DFT results

1. H-terminated Si(111) (one H per top Si atom) with 2.6 HF per nm² adsorbed, 1.15 nm² surface cell: r2SCAN+rVV10 (remark: a rebuilt layer, which a real surface needn't reach; from a provisional projection) mean H-Si ICOHP (added H bonded to 1 Si) -6.22 eV, mean H-Si bond order ICOBI (added H bonded to 1 Si) 0.93